## 4H-carborundum, nearest-neighbor V<sub>Si</sub>–P<sub>Si</sub> pair, 4H, charge state 0, S = 3/2, hexagonal and quasi-cubic Si sites, approximately Cs symmetry
r2SCAN on HSE06 geometries results
remark: such values missed their lab check; not corrected for spin contamination; values under 150 MHz may be the supercell's
spin-spin contribution to the zero-field splitting D: 582 MHz
absolute value of the rhombic ZFS parameter E (spin-spin part): 9 MHz